First-principles data

gas-phase reaction BeEt2 → BeEt + Et by r2SCAN-D4//PBE0-D3(BJ) (remark: not checked against measurements) -> bond dissociation enthalpy at 298 K 326.8 kJ/mol
gas-phase reaction InMe(OH)2 → In(OH)2 + Me by PBE0-D3(BJ) (remark: not checked against measurements) -> bond dissociation enthalpy at 298 K 250.4 kJ/mol, reaction entropy at 298 K and 1 bar 142 J/(mol K)
the gas-phase reaction Co(dmamp)2 → Co(dmamp) + dmamp, dmamp: 1-dimethylamino-2-methyl-2-propoxo by PBE0-D3(BJ) (remark: not checked against measurements) -> bond dissociation enthalpy at 298 K 446.5 kJ/mol, reaction entropy at 298 K and 1 bar 251 J/(mol K)
gas-phase reaction SiMe3I → SiMe3 + I by ωB97M-V//PBE0-D3(BJ) in PySCF -> bond dissociation enthalpy at 298 K 337.5 kJ/mol
gas-phase reaction Li(acac) → Li + acac, acac: acetylacetonato by ωB97M(2)//PBE0-D3(BJ) (remark: not checked against measurements) -> bond dissociation enthalpy at 298 K 477.9 kJ/mol
gas-phase reaction SnH3(OH) → SnH2(OH) + H by CCSD(T)//PBE0-D3(BJ) -> bond dissociation enthalpy at 298 K 314.1 kJ/mol
gas-phase reaction SeCl(OH) → SeCl + OH by PBE0-D3(BJ) (remark: not checked against measurements) -> bond dissociation enthalpy at 298 K 265.4 kJ/mol, reaction entropy at 298 K and 1 bar 131 J/(mol K)
the gas-phase reaction ZnH(OtBu) → ZnH + OtBu by r2SCAN-D4//PBE0-D3(BJ) (remark: not checked against measurements) -> bond dissociation enthalpy at 298 K 356.3 kJ/mol
gas-phase reaction BiEtCl2 → BiCl2 + Et by r2SCAN-D4//PBE0-D3(BJ) (remark: not checked against measurements) -> bond dissociation enthalpy at 298 K 179.8 kJ/mol
gas-phase reaction SiMe3(tBu) → SiMe3 + tBu by ωB97M(2)//PBE0-D3(BJ) -> bond dissociation enthalpy at 298 K 353.5 kJ/mol
the gas-phase reaction CuCl(NH3) → CuCl + NH3 by ωB97M-V//PBE0-D3(BJ) (remark: this method missed its lab check) -> bond dissociation enthalpy at 298 K 167.3 kJ/mol, reaction Gibbs free energy at 298 K and 1 bar 126 kJ/mol, reaction Gibbs free energy at 500 K and 1 bar 98 kJ/mol, reaction Gibbs free energy at 700 K and 1 bar 70 kJ/mol
the gas-phase reaction SeCl(SH) → SeCl + SH by ωB97M(2)//PBE0-D3(BJ) (remark: not checked against measurements) -> bond dissociation enthalpy at 298 K 237.7 kJ/mol
the gas-phase reaction PtMe2(cod) → PtMe2 + cod, cod: 1,5-cyclooctadiene by r2SCAN-D4//PBE0-D3(BJ) (remark: not checked against measurements) -> bond dissociation enthalpy at 298 K 240.2 kJ/mol
gas-phase reaction TaHF4 → TaHF3 + F by ωB97M-V//PBE0-D3(BJ) in PySCF -> bond dissociation enthalpy at 298 K 580.3 kJ/mol
gas-phase reaction W(CO)5(NH3) → W(CO)5 + NH3 by PBE0-D3(BJ) (remark: this method missed its lab check) -> bond dissociation enthalpy at 298 K 138.4 kJ/mol, reaction entropy at 298 K and 1 bar 142 J/(mol K)
gas-phase reaction SnH3(NHtBu) → SnH3 + NHtBu by CCSD(T)//PBE0-D3(BJ) (remark: not checked against measurements) -> bond dissociation enthalpy at 298 K 287.6 kJ/mol
the gas-phase reaction Nb(OMe)5 → Nb(OMe)4 + OMe by ωB97M-V//PBE0-D3(BJ) (remark: not checked against measurements) -> bond dissociation enthalpy at 298 K 366.7 kJ/mol, reaction Gibbs free energy at 298 K and 1 bar 310 kJ/mol, reaction Gibbs free energy at 500 K and 1 bar 274 kJ/mol, reaction Gibbs free energy at 700 K and 1 bar 239 kJ/mol
gas-phase reaction MoOBr3 → MoOBr2 + Br by r2SCAN-D4//PBE0-D3(BJ) -> bond dissociation enthalpy at 298 K 291.4 kJ/mol
gas-phase reaction ZrCl(OH)3 → ZrCl(OH)2 + OH by PBE0-D3(BJ) (remark: not checked against measurements) -> bond dissociation enthalpy at 298 K 508.2 kJ/mol, reaction entropy at 298 K and 1 bar 142 J/(mol K)
gas-phase reaction SnH3(NMe2) → SnH2(NMe2) + H by CCSD(T)//PBE0-D3(BJ) -> bond dissociation enthalpy at 298 K 300.6 kJ/mol
gas-phase reaction SeHF → SeH + F by r2SCAN-D4//PBE0-D3(BJ) -> bond dissociation enthalpy at 298 K 320.4 kJ/mol
gas-phase reaction ZnEt2(AsH3) → ZnEt2 + AsH3 by ωB97M(2)//PBE0-D3(BJ) (remark: not checked against measurements; a ligand is only loosely held) -> bond dissociation enthalpy at 298 K 9.8 kJ/mol
gas-phase reaction Te(NH2)2 → Te(NH2) + NH2 by ωB97M-V//PBE0-D3(BJ) (remark: not checked against measurements) -> bond dissociation enthalpy at 298 K 229.8 kJ/mol, reaction Gibbs free energy at 298 K and 1 bar 182 kJ/mol, reaction Gibbs free energy at 500 K and 1 bar 149 kJ/mol, reaction Gibbs free energy at 700 K and 1 bar 117 kJ/mol
gas-phase reaction Si(NHMe)(NMe2)3 → Si(NMe2)3 + NHMe by CCSD(T)//PBE0-D3(BJ) (remark: not checked against measurements) -> bond dissociation enthalpy at 298 K 438.5 kJ/mol